formula; symmetry; method; remark; result
Hg2STe; I-42d; PET-MAD-S 1.6+D3(BJ) (machine-learned potential); -; "arithmetic mean of the Voigt and Reuss shear moduli 11.94 GPa; isotropic Young's modulus in the Voigt–Reuss–Hill (VRH) scheme 33.13 GPa; elastic stiffness coefficient c11 57.20 GPa; elastic stiffness coefficient c12 44.30 GPa; elastic stiffness coefficient c13 45.39 GPa; elastic stiffness coefficient c33 57.52 GPa"
hexagonal MnPt3; P63/mmc; PET-OMat-S (machine-learned potential); -; "arithmetic mean of the Voigt and Reuss shear moduli 68.95 GPa; isotropic Young's modulus in the Voigt–Reuss–Hill (VRH) scheme 185.3 GPa; elastic stiffness coefficient c11 307.8 GPa; elastic stiffness coefficient c12 150.6 GPa; elastic stiffness coefficient c13 137.2 GPa; elastic stiffness coefficient c33 308.7 GPa"
orthorhombic Hg6S5Se; C222; PET-OMat-S (machine-learned potential); -; "arithmetic mean of the Voigt and Reuss shear moduli 17.03 GPa; isotropic Young's modulus in the Voigt–Reuss–Hill (VRH) scheme 45.66 GPa; VRH Poisson's ratio 0.340; longitudinal sound speed in the polycrystalline material 3.119 km/s; polycrystalline transverse sound velocity 1.535 km/s; θD^el 169.7 K"
tetragonal NbO5V; P4/nmm; PET-MAD-S 1.6 (machine-learned potential); -; "arithmetic mean of the Voigt and Reuss shear moduli 44.75 GPa; isotropic Young's modulus in the Voigt–Reuss–Hill (VRH) scheme 112.1 GPa; elastic stiffness coefficient c11 226.6 GPa; elastic stiffness coefficient c12 47.90 GPa; elastic stiffness coefficient c13 47.94 GPa; elastic stiffness coefficient c33 63.91 GPa"
PdCu4Ni2; P-1; PET-OMat-S (machine-learned potential); -; "arithmetic mean of the Voigt and Reuss shear moduli 59.82 GPa; isotropic Young's modulus in the Voigt–Reuss–Hill (VRH) scheme 160.1 GPa; VRH Poisson's ratio 0.338; longitudinal sound speed in the polycrystalline material 5.087 km/s; polycrystalline transverse sound velocity 2.517 km/s; θD^el 367.3 K"
tetragonal AlPd6Te; P4/mmm; PET-OMat-S (machine-learned potential); -; "arithmetic mean of the Voigt and Reuss shear moduli 28.66 GPa; isotropic Young's modulus in the Voigt–Reuss–Hill (VRH) scheme 79.99 GPa; elastic stiffness coefficient c11 156.8 GPa; elastic stiffness coefficient c12 118.2 GPa; elastic stiffness coefficient c13 110.5 GPa; elastic stiffness coefficient c33 159.6 GPa"
tetragonal Cu5Li4; I4/mmm; PET-OMat-S (machine-learned potential); -; "arithmetic mean of the Voigt and Reuss shear moduli 24.00 GPa; isotropic Young's modulus in the Voigt–Reuss–Hill (VRH) scheme 63.66 GPa; elastic stiffness coefficient c11 102.0 GPa; elastic stiffness coefficient c12 27.35 GPa; elastic stiffness coefficient c13 53.01 GPa; elastic stiffness coefficient c33 79.00 GPa"
rhombohedral BrINa2; R-3m; PBEsol; -; "arithmetic mean of the Voigt and Reuss shear moduli 10.60 GPa; isotropic Young's modulus in the Voigt–Reuss–Hill (VRH) scheme 26.96 GPa; total energy with respect to the Imma structure -5.97 meV/atom; VRH Poisson's ratio 0.271; longitudinal sound speed in the polycrystalline material 3.067 km/s"
cubic CoSiTi; F-43m; SevenNet-l3i5 (machine-learned potential); -; "arithmetic mean of the Voigt and Reuss shear moduli 44.31 GPa; isotropic Young's modulus in the Voigt–Reuss–Hill (VRH) scheme 123.4 GPa; elastic stiffness coefficient c11 254.5 GPa; elastic stiffness coefficient c12 158.8 GPa; elastic stiffness coefficient c44 42.11 GPa; VRH Poisson's ratio 0.392"
RhCo2CuAl4; R-3m; PET-OMat-S (machine-learned potential); -; "arithmetic mean of the Voigt and Reuss shear moduli 54.24 GPa; isotropic Young's modulus in the Voigt–Reuss–Hill (VRH) scheme 146.1 GPa; elastic stiffness coefficient c11 275.5 GPa; elastic stiffness coefficient c12 113.7 GPa; elastic stiffness coefficient c13 85.42 GPa; elastic stiffness coefficient c33 305.9 GPa"
TaAu2; P6/mmm; MACE-MPA-0 (machine-learned potential); -; "arithmetic mean of the Voigt and Reuss shear moduli 56.31 GPa; isotropic Young's modulus in the Voigt–Reuss–Hill (VRH) scheme 155.8 GPa; elastic stiffness coefficient c11 358.6 GPa; elastic stiffness coefficient c12 213.8 GPa; elastic stiffness coefficient c13 131.4 GPa; elastic stiffness coefficient c33 349.8 GPa"
MgCd3SeTe3; Amm2; PET-MAD-S 1.6 (machine-learned potential); -; "arithmetic mean of the Voigt and Reuss shear moduli 12.80 GPa; isotropic Young's modulus in the Voigt–Reuss–Hill (VRH) scheme 34.64 GPa; VRH Poisson's ratio 0.353; longitudinal sound speed in the polycrystalline material 3.307 km/s; polycrystalline transverse sound velocity 1.577 km/s; θD^el 164.3 K"
tetragonal Cr3Ti5; P4/mmm; PET-OMat-S (machine-learned potential); -; "arithmetic mean of the Voigt and Reuss shear moduli 21.68 GPa; isotropic Young's modulus in the Voigt–Reuss–Hill (VRH) scheme 61.10 GPa; elastic stiffness coefficient c11 178.2 GPa; elastic stiffness coefficient c12 86.43 GPa; elastic stiffness coefficient c13 84.73 GPa; elastic stiffness coefficient c33 145.2 GPa"
orthorhombic CoGa4RhSc2; Amm2; MACE-MPA-0 (machine-learned potential); -; "arithmetic mean of the Voigt and Reuss shear moduli 43.81 GPa; isotropic Young's modulus in the Voigt–Reuss–Hill (VRH) scheme 116.1 GPa; VRH Poisson's ratio 0.325; longitudinal sound speed in the polycrystalline material 4.973 km/s; polycrystalline transverse sound velocity 2.531 km/s; θD^el 334.4 K"
orthorhombic GeLaPd3; Imma; PET-OMat-S (machine-learned potential); -; "arithmetic mean of the Voigt and Reuss shear moduli 24.46 GPa; isotropic Young's modulus in the Voigt–Reuss–Hill (VRH) scheme 67.19 GPa; VRH Poisson's ratio 0.373; longitudinal sound speed in the polycrystalline material 3.748 km/s; polycrystalline transverse sound velocity 1.685 km/s; θD^el 206.9 K"
tetragonal GaHf4Mn; P4/mcc; SevenNet-0 (machine-learned potential); -; "arithmetic mean of the Voigt and Reuss shear moduli 24.04 GPa; isotropic Young's modulus in the Voigt–Reuss–Hill (VRH) scheme 67.47 GPa; elastic stiffness coefficient c11 140.0 GPa; elastic stiffness coefficient c12 100.1 GPa; elastic stiffness coefficient c13 100.0 GPa; elastic stiffness coefficient c33 172.2 GPa"
Mg2Zn5S7; R3m; PBEsol; -; "arithmetic mean of the Voigt and Reuss shear moduli 27.21 GPa; isotropic Young's modulus in the Voigt–Reuss–Hill (VRH) scheme 72.44 GPa; elastic stiffness coefficient c11 111.8 GPa; elastic stiffness coefficient c12 54.92 GPa; elastic stiffness coefficient c13 44.22 GPa"
tetragonal Na4O5W; I4; PBEsol; -; "arithmetic mean of the Voigt and Reuss shear moduli 27.64 GPa; isotropic Young's modulus in the Voigt–Reuss–Hill (VRH) scheme 68.71 GPa; elastic stiffness coefficient c11 79.78 GPa; elastic stiffness coefficient c12 29.15 GPa; elastic stiffness coefficient c13 37.40 GPa"
rhombohedral Mg4O7Zn3; R3m; rigid-ion Morse (force field); -; "arithmetic mean of the Voigt and Reuss shear moduli 105.8 GPa; isotropic Young's modulus in the Voigt–Reuss–Hill (VRH) scheme 264.6 GPa; total energy minus that of the R-3m configuration in which 14% of pairs are unlike -0.135 meV/atom; VRH Poisson's ratio 0.251; longitudinal sound speed in the polycrystalline material 7.855 km/s; polycrystalline transverse sound velocity 4.528 km/s"
rhombohedral Cl6GaRu; R-3; HSE06; -; "arithmetic mean of the Voigt and Reuss shear moduli 28.60 GPa; isotropic Young's modulus in the Voigt–Reuss–Hill (VRH) scheme 70.10 GPa; elastic stiffness coefficient c11 69.53 GPa; elastic stiffness coefficient c12 15.94 GPa; elastic stiffness coefficient c13 32.13 GPa; elastic stiffness coefficient c33 96.09 GPa"
hexagonal Ir2Nb; P6/mmm; MACE-MPA-0 (machine-learned potential); -; "arithmetic mean of the Voigt and Reuss shear moduli 57.85 GPa; isotropic Young's modulus in the Voigt–Reuss–Hill (VRH) scheme 162.4 GPa; elastic stiffness coefficient c11 450.4 GPa; elastic stiffness coefficient c12 321.1 GPa; elastic stiffness coefficient c13 161.5 GPa; elastic stiffness coefficient c33 394.8 GPa"
monoclinic CCoFeSi2Y2; Cm; PET-OMat-S (machine-learned potential); -; "arithmetic mean of the Voigt and Reuss shear moduli 78.91 GPa; isotropic Young's modulus in the Voigt–Reuss–Hill (VRH) scheme 196.0 GPa; VRH Poisson's ratio 0.242; longitudinal sound speed in the polycrystalline material 6.443 km/s; polycrystalline transverse sound velocity 3.759 km/s; θD^el 499.8 K"
Y2HgAl; P4/mmm; PET-OMat-S (machine-learned potential); -; "arithmetic mean of the Voigt and Reuss shear moduli 31.60 GPa; isotropic Young's modulus in the Voigt–Reuss–Hill (VRH) scheme 81.23 GPa; elastic stiffness coefficient c11 83.26 GPa; elastic stiffness coefficient c12 51.31 GPa; elastic stiffness coefficient c13 53.09 GPa; elastic stiffness coefficient c33 86.02 GPa"
In4GaSb5; I-4; LDA; -; "arithmetic mean of the Voigt and Reuss shear moduli 24.37 GPa; isotropic Young's modulus in the Voigt–Reuss–Hill (VRH) scheme 62.56 GPa; elastic stiffness coefficient c11 75.55 GPa; elastic stiffness coefficient c12 31.62 GPa; elastic stiffness coefficient c13 37.11 GPa; elastic stiffness coefficient c33 70.43 GPa"
ZrNb3Mo3Al; R3; MACE-MPA-0 (machine-learned potential); -; "arithmetic mean of the Voigt and Reuss shear moduli 54.40 GPa; isotropic Young's modulus in the Voigt–Reuss–Hill (VRH) scheme 147.2 GPa; elastic stiffness coefficient c11 232.3 GPa; elastic stiffness coefficient c12 125.3 GPa; elastic stiffness coefficient c13 142.6 GPa; elastic stiffness coefficient c33 219.8 GPa"
rhombohedral BiFeIn2O6; R3; MACE-MPA-0 (machine-learned potential); not the ground state; "arithmetic mean of the Voigt and Reuss shear moduli 50.25 GPa; isotropic Young's modulus in the Voigt–Reuss–Hill (VRH) scheme 135.0 GPa; elastic stiffness coefficient c11 243.1 GPa; elastic stiffness coefficient c12 133.3 GPa; elastic stiffness coefficient c13 102.6 GPa; elastic stiffness coefficient c33 168.7 GPa"
tetragonal Fe4Ga3Ge; P4/mmm; PET-OMat-S (machine-learned potential); -; "arithmetic mean of the Voigt and Reuss shear moduli 66.67 GPa; isotropic Young's modulus in the Voigt–Reuss–Hill (VRH) scheme 176.9 GPa; elastic stiffness coefficient c11 238.0 GPa; elastic stiffness coefficient c12 140.1 GPa; elastic stiffness coefficient c13 136.7 GPa; elastic stiffness coefficient c33 230.8 GPa"
cubic MgMo5Se8; F-43m; PET-OMat-S (machine-learned potential); -; "arithmetic mean of the Voigt and Reuss shear moduli 28.13 GPa; isotropic Young's modulus in the Voigt–Reuss–Hill (VRH) scheme 77.20 GPa; elastic stiffness coefficient c11 125.8 GPa; elastic stiffness coefficient c12 88.21 GPa; elastic stiffness coefficient c44 36.85 GPa; VRH Poisson's ratio 0.372"
hexagonal AlIrY; P-62m; SevenNet-l3i5 (machine-learned potential); -; "arithmetic mean of the Voigt and Reuss shear moduli 20.42 GPa; isotropic Young's modulus in the Voigt–Reuss–Hill (VRH) scheme 58.01 GPa; elastic stiffness coefficient c11 138.6 GPa; elastic stiffness coefficient c12 103.7 GPa; elastic stiffness coefficient c13 115.0 GPa; elastic stiffness coefficient c33 155.7 GPa"
monoclinic Sn3Te4; C2/m; MACE-MPA-0 (machine-learned potential); doubtful; "arithmetic mean of the Voigt and Reuss shear moduli 11.66 GPa; isotropic Young's modulus in the Voigt–Reuss–Hill (VRH) scheme 30.51 GPa; VRH Poisson's ratio 0.308; longitudinal sound speed in the polycrystalline material 2.596 km/s; polycrystalline transverse sound velocity 1.367 km/s; θD^el 141.9 K"
tetragonal BaClSe2Y; P4/mmm; PET-MAD-S 1.6+D3(BJ) (machine-learned potential); -; "arithmetic mean of the Voigt and Reuss shear moduli 25.86 GPa; isotropic Young's modulus in the Voigt–Reuss–Hill (VRH) scheme 66.09 GPa; elastic stiffness coefficient c11 111.4 GPa; elastic stiffness coefficient c12 20.36 GPa; elastic stiffness coefficient c13 14.24 GPa; elastic stiffness coefficient c33 126.7 GPa"
tetragonal AuCo2CuPt4; P4mm; PET-OMat-S (machine-learned potential); -; "arithmetic mean of the Voigt and Reuss shear moduli 63.89 GPa; isotropic Young's modulus in the Voigt–Reuss–Hill (VRH) scheme 171.9 GPa; elastic stiffness coefficient c11 324.6 GPa; elastic stiffness coefficient c12 100.7 GPa; elastic stiffness coefficient c13 146.8 GPa; elastic stiffness coefficient c33 232.4 GPa"